Computed values

With DFT (PBEsol), we obtain for Ge₅SiTa₃ (001) (C2, #5) (13.5 Å thin film) a density of states within about 0.2 eV of the Fermi level of 0.543 states/eV per atom.
Calculations on ClV₂ (001) (C222, #21) (23.0 Å thin film) with DFT (PBE) yield a surface energy of 3.84 J/m2.
Calculations on rutile CrO₂ (P4₂/mnm, #136) with DFT (PBEsol) yield a density of states within about 0.4 eV of the Fermi level of 0.329 states/eV per atom, a spin polarisation near the Fermi level of 96.71 % and a largest spin moment on one atom of 1.716 μB.
Calculations on a 2D sheet of SSeW (Imm2, #44) (1L) with DFT (PBE) yield an ionization energy of 5.33 eV.